Crystal & Symmetry & Theory & Result \\
\hline
monoclinic YAgSnTe3 & P2_1/m, monoclinic & r2SCAN+rVV10 & gap slope with pressure -75.8 meV/GPa; computed gap slope with log volume 3.16 eV; computed least direct gap slope with log volume 2.30 eV; hydrostatic bulk modulus 41.7 GPa \\
tetragonal KGdTe4 & P4/nbm, tetragonal & r2SCAN+rVV10 & mean electron mass 0.75 electron masses \\